Within r²SCAN on HSE06 geometries, Cu_Hf in ordered Hf0.5Zr0.5O2 (space group Pc) (polar orthorhombic phase, Hf and Zr in alternate (001) planes, charge -2, spin 1/2, about C1 symmetry, nucleus: O with 2 Zr at 2.12 to 2.26 Å and 2 Hf at 2.13 to 2.25 Å, 4.45 Å from the atom with the most spin) (remark: in a test radical the isotropic part was over 25% off the all-electron value) is found to have a ¹⁷O A_iso of -2.32 MHz and an A_dip(¹⁷O) (A∥ = A_iso + 2A_dip) of -1.07 MHz.
Within PBEsol on HSE06 geometries, the H_i-H_i associate in hafnon (hafnium silicate) (charge -1, spin 1/2, about C2 symmetry, nucleus: O with 1 Si at 1.74 Å and 2 Hf at 2.10 to 2.11 Å, 2.1 Å from the atom with the most spin, mean of 2 alike) (remark: this charge is never the stable one) is found to have a ¹⁷O A_iso of 2.30 MHz, an A_dip(¹⁷O) (A∥ = A_iso + 2A_dip) of -5.41 MHz, an oxygen-17 quadrupole coupling constant (QCC) of 2.54 MHz and a site spin magnetisation (Voronoi-cell integration) of 0.032 electrons.
Within hybrid DFT (HSE06), the Si_Ga-V_Zn associate in IGZO (space group P2/m) (Ga and Zn ordered in rows, charge 0, spin 1/2, about C1 symmetry, nucleus: O with 1 Ga at 1.89 Å and 1 Zn at 1.99 Å, with the most spin) (remark: this charge is never the stable one) is found to have a ¹⁷O A_iso of -47.5 MHz, an A_dip(¹⁷O) (A∥ = A_iso + 2A_dip) of -127 MHz, an oxygen-17 quadrupole coupling constant (QCC) of -13.8 MHz, a nuclear quadrupole coupling asymmetry η of 0.41, a site spin magnetisation (Voronoi-cell integration) of 0.855 electrons and a spin-up minus spin-down s occupation in the atom's PAW sphere of 0.012 electrons.
Within DD-PBE0 on HSE06 geometries, Ti_i in monoclinic hafnium oxide (charge -1, spin 1/2, about C1 symmetry, nucleus: O with 1 Ti at 2.15 Å and 4 Hf at 2.15 to 2.27 Å, 2.15 Å from the atom with the most spin) is found to have a ¹⁷O A_iso of -9.52 MHz, an A_dip(¹⁷O) (A∥ = A_iso + 2A_dip) of -0.58 MHz, an oxygen-17 quadrupole coupling constant (QCC) of 1.55 MHz and a site spin magnetisation (Voronoi-cell integration) of 0.004 electrons.
V_O in zircon (ZrSiO4) (charge -1, spin 1/2, about Cs symmetry, nucleus: O with 1 Si at 1.68 Å and 2 Zr at 2.16 to 2.21 Å, 4.36 Å from the atom with the most spin) was studied in hybrid DFT (HSE06), where its ¹⁷O A_iso equals 2.78 MHz, its A_dip(¹⁷O) (A∥ = A_iso + 2A_dip) equals 0.38 MHz, its oxygen-17 quadrupole coupling constant (QCC) equals -2.61 MHz, its nuclear quadrupole coupling asymmetry η equals 0.80, its site spin magnetisation (Voronoi-cell integration) equals 0.000 electrons and its p-projected spin magnetization within the atom's PAW sphere equals -0.001 electrons.
The Al_Si-H_i associate in alpha-quartz silica (charge -1, spin 1/2, about C1 symmetry, nucleus: O with 2 Si at 1.61 to 1.62 Å, 2.45 Å from the atom with the most spin) was studied in DD-PBE0 on HSE06 geometries (remark: this charge is never the stable one), where its ¹⁷O A_iso equals -12.9 MHz, its A_dip(¹⁷O) (A∥ = A_iso + 2A_dip) equals -3.49 MHz, its oxygen-17 quadrupole coupling constant (QCC) equals -5.50 MHz and its site spin magnetisation (Voronoi-cell integration) equals 0.018 electrons.
Within PBEsol on HSE06 geometries, V_Al in α-alumina (charge +3, spin 2, about C1 symmetry, nucleus: O with 4 Al at 1.87 to 1.99 Å, 2.31 Å from the atom with the most spin) (remark: a lower, rearranged state exists; the state is in doubt; the ground state is unsure) is found to have a ¹⁷O A_iso of -4.51 MHz, an A_dip(¹⁷O) (A∥ = A_iso + 2A_dip) of -6.35 MHz, an oxygen-17 quadrupole coupling constant (QCC) of 2.99 MHz and a site spin magnetisation (Voronoi-cell integration) of 0.155 electrons.
Within hybrid DFT (HSE06), Fe_Zr in m-zirconia (charge +1, spin 5/2, about C1 symmetry, nucleus: O with 1 Fe at 1.97 Å and 3 Zr at 2.21 to 2.36 Å, 1.97 Å from the atom with the most spin) is found to have a ¹⁷O A_iso of -2.94 MHz, an A_dip(¹⁷O) (A∥ = A_iso + 2A_dip) of 1.57 MHz, an oxygen-17 quadrupole coupling constant (QCC) of -4.08 MHz, a nuclear quadrupole coupling asymmetry η of 0.26, a site spin magnetisation (Voronoi-cell integration) of -0.001 electrons and a spin-up minus spin-down s occupation in the atom's PAW sphere of 0.001 electrons.